With DFT-PBEsol, we obtain for AlTi4W5 (P4/mmm, #123) (remark: doubtful) an arithmetic mean of the Voigt and Reuss shear moduli of 54.71 GPa, a Hill-averaged Young's modulus of 150.8 GPa, an elastic stiffness c11 of 256.7 GPa, an elastic stiffness c13 of 177.3 GPa, an elastic stiffness c33 of 298.0 GPa and a ν_H of 0.378. Calculations on FeIrMoSn (R3m, #160) with PET-OMat-S (machine-learned potential) yield a bulk modulus B of 189 GPa.